SbFeAl₂O₆ (space group #146) by PBE+U => formation enthalpy -2.41 eV atom⁻¹
Co₃PdSiGe (space group #6) by PBE => formation enthalpy -0.27 eV atom⁻¹
Zn4S2SeTe (space group P3m1), P3m1 order with 30% unlike pairs by PBE (remark: doubtful: it includes the strain energy of another functional's geometry) => formation enthalpy -0.64 eV atom⁻¹
GeSi₅ (space group #12) by PBEsol => formation enthalpy 0.01 eV atom⁻¹
MgS₂ (space group #166), C2/m before relaxation by r2SCAN => formation enthalpy -1.03 eV atom⁻¹
CuScSn₂O₆ (space group #38) by r2SCAN => formation enthalpy -1.76 eV atom⁻¹
CaYAlO₄ (space group #107) by MACE-MPA-0 (machine-learned potential) => formation enthalpy -3.34 eV atom⁻¹
MnFeAl₂ (space group #123) by PET-OMat-S (machine-learned potential) => formation enthalpy -0.28 eV atom⁻¹
Al₄PNS₃ (space group #187) by PBE => formation enthalpy -0.36 eV atom⁻¹
CdZnSeTe (space group #156) by PBE => formation enthalpy -0.49 eV atom⁻¹
PtRuGeSi (space group Pmc21) by r2SCAN (remark: doubtful: it includes the strain energy of another functional's geometry) => formation enthalpy -0.54 eV atom⁻¹
ordered Ta₀.₅Nb₀.₅C (space group #123) by PBEsol => formation enthalpy -0.66 eV atom⁻¹
Cs₂PbClF₆ (space group #225) by LDA => formation enthalpy -2.17 eV atom⁻¹
Zn₂Hg₂S₂TeSe (space group #6) by PET-OMat-S (machine-learned potential) => formation enthalpy -0.38 eV atom⁻¹
Cd₂SnGeAs₄ (space group #82) by PET-OMat-S (machine-learned potential) => formation enthalpy -0.10 eV atom⁻¹
Na₂AuSn (space group #216) by PBEsol => formation enthalpy -0.27 eV atom⁻¹